1. CdZnSn2O6 (R3), uniaxial strain ε = -1.5% along [11-20]: DFT-LDA volume 11.9 Å³/atom
2. InAlN2 (P3m1), +0.75% biaxial strain in the (0001) plane: r2SCAN+rVV10 calculated band gap 1.38 eV; vs lab value: Al0.5In0.5N (alloy, wurtzite, P63mc): optical gap 2.56 eV (film, sputtered on sapphire, degenerate n-type 10^20-10^21 cm-3, Burstein-Moss shifted)
3. Mg3Zn2O5 (C2/m): PBE+D4 mean electron effective mass 0.27 m_e
4. BiInSb2Te6, sheet: PBE+D3(BJ) (remark: doubtful) ionization energy 4.90 eV
5. Au2In2Bi (P3m1): r2SCAN meta-GGA density of states within about 0.2 eV of the Fermi level 0.402 states/eV per atom
6. InGaAs2 (P3m1), biaxially strained by +3% in the (11-20) plane: PW91 energy relative to the unstrained cell 15.55 meV/atom, mean in-plane stress, positive in tension 3.109 GPa
7. HgZnSeTe (R3m): DFT-LDA bulk modulus 53 GPa
8. cubic plumbous fluoride: r2SCAN meta-GGA lowest optical phonon at the zone centre (negative if imaginary) 104.7 cm⁻¹, mean electronic relative permittivity 3.176, long-wavelength refractive index (mean over directions) 1.782, birefringence (extraordinary less ordinary index) 0.000; vs lab value: electronic permittivity 2.9 (fluorite, approximate value), refractive index 1.7649 (cubic, single crystal, at 600 nm)